First-principles data

crystal	space group	theory	result
C₂H₈N₂	P2₁/c	r2SCAN+rVV10	m* of holes at 14° from the normal to (100) 1.7 m_0; mh* (∥ b) 2.1 m_0; hole band mass in a direction inclined at 14° to [001] 4.3 m_0
La₂C₂S	C2/c	r2SCAN	optical absorption per unit volume of a small spherical particle in water between 400 and 700 nm 29 μm²/μm³; optical absorption per unit volume of a small spherical particle in water between 700 and 1350 nm 11 μm²/μm³
Ru₆CrSc₅	Immm	r2SCAN	dNN(Cr–Ru) 2.65 angstrom; dNN(Sc–Ru) 2.67 angstrom
(C6H10N2)Br2	P-1	r2SCAN+rVV10 shifted to the HSE06 gap	589 nm refractive index along an indicatrix axis inclined at 39° to a 1.67; 589 nm refractive index along an indicatrix axis inclined at 53° to a 1.90; refractive index n at 42° from [010] (λ = 589 nm) 1.94
Ca5Pt2	C2/c	r2SCAN	⟨V_Bader⟩(Ca) 18.4 Å^3; ⟨V_Bader⟩(Pt) 55.6 Å^3
Zn₄AuAg₄	I4/mmm	r2SCAN	reflectance at 450 nm 67 %; reflectance at 550 nm 75 %; reflectance at 633 nm 76 %; reflectance at 650 nm 78 %
InPS₄	C2/m	r2SCAN+rVV10	formation enthalpy -0.48 eV per atom
Hg₄K₃F₁₂	Im3̄	r2SCAN	dNN(Hg–F) 2.25 angstrom; dNN(K–F) 2.71 angstrom
EuHfS₃O₁₂	R3c	r2SCAN	saturation magnetization 0.29 T
RbK2Tl2Cl5	Immm	r2SCAN with spin–orbit coupling	magnitude of the valence-band spin splitting 0.00 meV; valence-band spin-splitting strength αv 0.00 eV Å; conduction-band spin splitting 0.00 meV; CB spin-splitting coefficient α 0.00 eV Å
ZnSn2Br6	C2/c	r2SCAN+rVV10	zz component of the Zn electric-field-gradient tensor in its principal axis system -1.41 ×10²¹ V/m²; asymmetry parameter of the electric field gradient at Zn 0.54; Zn quadrupolar coupling constant CQ (absolute value) 4.15 MHz; highest Zn NQR frequency 1.18 MHz; zz component of the Sn electric-field-gradient tensor in its principal axis system -8.80 ×10²¹ V/m²; asymmetry parameter of the electric field gradient at Sn 0.15
Hf2CBi2	R-3m	r2SCAN+rVV10	zz component of the Bi electric-field-gradient tensor in its principal axis system -81.7 ×10²¹ V/m²; asymmetry parameter of the electric field gradient at Bi 0.00; Bi quadrupolar coupling constant CQ (absolute value) 834 MHz; highest Bi NQR frequency 139 MHz